Computed values

Calculations on a neutral missing gallium atom (site 2 of 3) in AlGa3N4 (space group P3m1) (supercell size: 32 atoms) with r2SCAN meta-GGA yield a net spin moment of the cell of 3 μB and a largest spin moment on one atom of 0.582 μB.

With PBE+D3(BJ), we obtain for As substituting for S (next to 3 Hf) in HfZrS2Se2 (space group P3m1) (under +2.4% of biaxial strain in the (0001) plane, 1 in 8) (remark: doubtful) a net spin moment of the cell of 0.189 μB and a largest spin moment on one atom of 0.040 μB.

With r2SCAN meta-GGA, we obtain for a neutral O vacancy (site 1 of 2) in SrTiO3 (space group P4/mmm) (under +1.5% of biaxial strain in the (001) plane, 30-atom cell) (remark: doubtful: the moment doesn't fit the electron count, so bands are partly filled on this k-mesh) a net spin moment of the cell of 1.849 μB and a largest spin moment on one atom of 0.181 μB.

Calculations on oxygen-site phosphorus in anatase-type SnO2 (space group I41/amd) (sublattice concentration 1/20) with DFT (PBE) yield a net spin moment of the cell of 1 μB and a largest spin moment on one atom of 0.386 μB.

Calculations on rhodium-site nickel in Rh2O3 (space group R-3c) (sublattice concentration 1/16) with vdW-DF-cx yield a net spin moment of the cell of 1.06 μB and a largest spin moment on one atom of 0.974 μB.

Calculations on a neutral In vacancy (site 2 of 2) in In2GaAl2P5 (space group Cm) (30-atom cell) with r2SCAN+rVV10 (remark: doubtful: the moment doesn't fit the electron count, so bands are partly filled on this k-mesh) yield a net spin moment of the cell of 0.892 μB and a largest spin moment on one atom of 0.326 μB.

With BLYP, we obtain for a neutral Si vacancy in Li2TiSiO5 (space group P4/nmm) (36-atom cell) a net spin moment of the cell of 4 μB and a largest spin moment on one atom of 0.877 μB.

Calculations on indium-site tin (next to 1 In and 3 S) in In3GaSe2S2 (space group P3m1) (sublattice concentration 1/12) with PBEsol+D3(BJ) (remark: doubtful: the moment doesn't fit the electron count, so bands are partly filled on this k-mesh) yield a net spin moment of the cell of 0.563 μB and a largest spin moment on one atom of 0.075 μB.